{"formula": "Ni diffusion in bulk fcc Al", "xc": "RPBE", "remark": "the same calculation in r2SCAN missed its lab check", "E(substitutional Ni) − E(most stable Ni state there) [eV]": 0.00, "energy difference between the substitutional Ni–vacancy pair on Al sites and the most stable state of Ni there [eV]": 0.63, "energy difference between the Ni interstitial or interstitialcy and the most stable state of Ni there [eV]": 0.89}